Relaxed structures from a DFT study of SiH4 adsorbed on Si-terminated tetragonal WSi2(112) precovered with 18.5 W per nm²

They can include metastable forms and reference structures, such as a clean host or a free molecule. Learned potentials proposed many of the starting structures, and made any amorphous part.

A slab (H4Si61W47), relaxed in rev-vdW-DF2 with the first 48 atoms held:
112
Lattice="12.8777 0 0 -3.2607 9.6582 0 0 0 27.5" pbc="T T F"
Si 3.079 3.092 6
Si 9.518 3.092 6
Si -0.154 6.311 6
Si 6.285 6.311 6
Si 3.051 9.531 6
Si 9.49 9.531 6
Si 5.51 2.3 6.67
Si 11.949 2.3 6.67
Si 2.276 5.519 6.67
Si 8.715 5.519 6.67
Si -0.957 8.739 6.67
Si 5.482 8.739 6.67
W 1.479 1.485 7.322
W 7.918 1.485 7.322
W 4.685 4.705 7.322
W 11.124 4.705 7.322
W 1.451 7.924 7.322
W 7.89 7.924 7.322
Si 3.887 0.671 7.973
Si 10.326 0.671 7.973
Si 0.654 3.89 7.973
Si 7.093 3.89 7.973
Si 3.86 7.109 7.973
Si 10.299 7.109 7.973
Si 3.085 3.098 8.643
Si 9.524 3.098 8.643
Si -0.148 6.317 8.643
Si 6.29 6.317 8.643
Si 3.057 9.537 8.643
Si 9.496 9.537 8.643
W 5.493 2.283 9.294
W 11.932 2.283 9.294
W 2.26 5.503 9.294
W 8.699 5.503 9.294
W -0.973 8.722 9.294
W 5.465 8.722 9.294
Si 1.462 1.468 9.946
Si 7.901 1.468 9.946
Si 4.668 4.688 9.946
Si 11.107 4.688 9.946
Si 1.435 7.907 9.946
Si 7.874 7.907 9.946
Si 3.893 0.676 10.616
Si 10.332 0.676 10.616
Si 0.66 3.896 10.616
Si 7.099 3.896 10.616
Si 3.866 7.115 10.616
Si 10.304 7.115 10.616
W 3.071 3.081 11.298
W 9.507 3.082 11.273
W -0.155 6.308 11.307
W 6.266 6.309 11.28
W 3.054 9.518 11.301
W 9.477 9.53 11.309
Si 5.499 2.285 11.908
Si 8.707 5.523 11.865
Si -0.968 8.733 11.94
Si 5.446 8.701 11.946
Si 11.913 2.276 11.958
Si 2.252 5.482 11.963
Si 11.107 4.699 12.537
Si 1.462 1.491 12.61
Si 7.923 1.46 12.607
Si 4.677 4.688 12.597
Si 1.459 7.927 12.587
Si 7.873 7.913 12.582
W 3.928 0.669 13.215
W 7.11 3.936 13.164
W 10.305 7.155 13.224
W 10.313 0.679 13.27
W 0.653 3.897 13.267
W 3.846 7.079 13.27
Si -0.114 6.27 13.915
Si 9.428 9.537 13.942
Si 9.464 3.023 13.957
Si 3.06 3.095 13.953
Si 6.232 6.293 13.976
Si 3.088 9.501 13.989
Si 8.658 5.653 14.368
Si 5.785 2.304 14.514
Si 5.428 8.617 14.618
Si -0.936 8.878 14.618
Si 11.849 2.358 14.717
Si 2.188 5.429 14.778
W 10.967 4.752 15.082
W 1.383 1.574 15.213
W 4.824 4.602 15.244
W 7.826 7.865 15.232
W 1.451 8.063 15.186
W 7.982 1.3 15.369
W 3.891 1.511 15.979
W 7.876 3.881 15.992
W 10.506 0.629 16.079
W 0.422 4.025 16.235
W 3.77 6.896 16.224
W -0.939 6.873 16.267
W -2.824 8.959 16.437
W 6.535 6.085 16.741
W 9.229 6.181 16.756
W 2.901 9.548 16.794
W 10.331 3.067 16.872
W 2.911 3.957 16.866
W 5.897 2.61 17.054
W 5.444 8.584 17.076
W -0.281 1.691 17.325
W -0.251 9.125 17.301
W 1.488 6.326 17.369
H -0.156 9.364 19.097
H 1.666 6.357 19.182
Si 0.842 7.916 19.343
H 1.927 8.586 20.128
H -0.131 7.372 20.343

A slab (H4Si61W47), relaxed in rev-vdW-DF2 with the first 48 atoms held:
112
Lattice="12.8777 0 0 -3.2607 9.6582 0 0 0 27.5" pbc="T T F"
Si 3.079 3.092 6
Si 9.518 3.092 6
Si -0.154 6.311 6
Si 6.285 6.311 6
Si 3.051 9.531 6
Si 9.49 9.531 6
Si 5.51 2.3 6.67
Si 11.949 2.3 6.67
Si 2.276 5.519 6.67
Si 8.715 5.519 6.67
Si -0.957 8.739 6.67
Si 5.482 8.739 6.67
W 1.479 1.485 7.322
W 7.918 1.485 7.322
W 4.685 4.705 7.322
W 11.124 4.705 7.322
W 1.451 7.924 7.322
W 7.89 7.924 7.322
Si 3.887 0.671 7.973
Si 10.326 0.671 7.973
Si 0.654 3.89 7.973
Si 7.093 3.89 7.973
Si 3.86 7.109 7.973
Si 10.299 7.109 7.973
Si 3.085 3.098 8.643
Si 9.524 3.098 8.643
Si -0.148 6.317 8.643
Si 6.29 6.317 8.643
Si 3.057 9.537 8.643
Si 9.496 9.537 8.643
W 5.493 2.283 9.294
W 11.932 2.283 9.294
W 2.26 5.503 9.294
W 8.699 5.503 9.294
W -0.973 8.722 9.294
W 5.465 8.722 9.294
Si 1.462 1.468 9.946
Si 7.901 1.468 9.946
Si 4.668 4.688 9.946
Si 11.107 4.688 9.946
Si 1.435 7.907 9.946
Si 7.874 7.907 9.946
Si 3.893 0.676 10.616
Si 10.332 0.676 10.616
Si 0.66 3.896 10.616
Si 7.099 3.896 10.616
Si 3.866 7.115 10.616
Si 10.304 7.115 10.616
W 3.074 3.085 11.298
W 9.512 3.081 11.27
W -0.151 6.314 11.315
W 6.266 6.304 11.274
W 3.051 9.512 11.308
W 9.475 9.537 11.303
Si 5.498 2.277 11.916
Si 11.918 2.287 11.947
Si 8.719 5.529 11.864
Si 5.448 8.694 11.942
Si 2.254 5.492 11.959
Si -0.976 8.728 11.987
Si 1.462 1.502 12.591
Si 7.926 1.453 12.601
Si 4.686 4.68 12.592
Si 11.105 4.717 12.553
Si 1.45 7.919 12.629
Si 7.873 7.916 12.557
W 3.927 0.666 13.226
W 10.313 0.673 13.248
W 7.113 3.93 13.156
W 10.28 7.135 13.212
W 0.652 3.922 13.253
W 3.853 7.071 13.282
Si 9.494 3.04 13.887
Si 3.101 3.091 13.941
Si -0.146 6.285 13.942
Si 9.448 9.582 13.934
Si 6.222 6.261 13.959
Si 3.093 9.487 13.987
Si 8.66 5.628 14.362
Si 5.846 2.294 14.529
Si 5.443 8.609 14.603
Si 11.847 2.373 14.687
Si 2.253 5.413 14.775
Si -0.764 9.03 14.914
W 1.381 1.677 15.15
W 10.95 4.755 15.13
W 7.808 7.821 15.17
W 8.09 1.305 15.34
W 4.871 4.54 15.269
W 1.537 7.977 15.265
W 3.984 1.511 15.984
W 8.028 3.844 15.996
W 10.604 0.585 16.05
W 0.386 4.116 16.195
W 3.862 6.883 16.233
W -0.925 6.915 16.345
W -2.907 8.779 16.323
W 6.294 0.001 16.702
W 6.527 6.109 16.724
W 9.181 6.112 16.786
W 10.498 2.966 16.916
W 2.857 3.906 16.868
W 5.961 2.667 17.096
W 5.49 8.631 17.084
W 0.046 1.751 17.293
W 2.343 0.174 17.444
W 1.594 6.202 17.411
H 2.628 4.88 18.428
Si -0.414 7.512 18.664
H 1.158 7.033 19.061
H -0.309 9.157 19.114
H -0.992 7.101 19.981
